Computed values

magnesium hafnium tantalum nitride (Mg3Hf2TaN6) (C2/m, no. 12) by DFT-r2SCAN => unsigned quadrupole coupling constant (QCC) of Ta 455 MHz, highest-frequency Ta NQR line 91.8 MHz
intermetallic Zr6PdIn (Pm-3, no. 200) by DFT-r2SCAN => d ln M/d ln V 8.54, incompressibility K 108 GPa
lithium cobalt oxide (Li3Co9O16) (P1, no. 1) by DFT-HSE06 => calculated VBM–CBM gap 1.84 eV
ordered Sr0.2Ca0.8Ag (P4/mmm, no. 123) by DFT-r2SCAN => G 15.7 GPa, Young's modulus 41.4 GPa, Poisson's ratio σ 0.32, volumetric mass density 5.05 g cm⁻³, incompressibility K 38.4 GPa, universal anisotropy 0.11
Zn12Sn (I4/mmm) by DFT-r2SCAN => bandwidth of hyperbolic dispersion 0.00 eV, mean imaginary part of the interband dielectric function from 800 to 2500 nm 118
lithium aluminum tetrafluoride (C2/c, no. 15) by r²SCAN shifted to the HSE06 gap => direct absorption edge (α = 1 μm⁻¹) 10.46 eV, calculated energy difference ΔE (absorption onset minus band gap) 0.51 eV, direct absorption edge (α = 10 μm⁻¹) 10.82 eV, direct absorption coefficient at 589 nm 0.00 per μm, ideal solar conversion efficiency of a 0.5 micron thick PV cell without phonon-assisted absorption 0.0 %
cesium sodium cerium bromide (CsNa2CeBr6) (R3, no. 146) by r²SCAN+U => magnetic moment 0.10 Bohr magnetons per atom
MnPF (P-1, no. 2) by DFT-r2SCAN => spacing between the uppermost valence band and the next one of like spin 1.07 eV